Computed values

| formula | symmetry | case | theory | remark | result |
|---|---|---|---|---|---|
| RbTcF₆ | R3̄m | - | DFT-r2SCAN | doubtful: two programs disagree under PBEsol | lattice constant c 7.544 Å; mean distance from Rb to its 12 nearest neighbours 2.991 Å |
| In₃GaAs₄ | P3m1 | (112̄0) slab, 10.5 Å thick | DFT-HSE06 | doubtful: the run may have ended in a false, metastable or unconverged electronic or spin state | electron affinity 3.9 eV |